{"formula": "amorphous form of InGaZnO₄", "case": "O atom (bonded to 1 In, 2 Ga and 1 Zn; 2.71 Å from the defect) at an O vacancy (charge 0; the missing O was bonded to 3 In and 1 Ga; nearest metals Ga at 1.8 Å, In at 2.0 Å, In at 2.3 Å, In at 2.6 Å and Ga at 3.6 Å)", "xc": "r2SCAN meta-GGA", "remark": "not checked against measurements; a learned potential made the glass; it may ionize in a larger cell; with the core hole its sign may differ", "initial-state ΔBE(O 1s) vs. the O mean in the defect-free film [eV]": 0.78, "initial-state contribution to the O 1s binding energy shift, referenced to the same atom with no defect present [eV]": 0.24}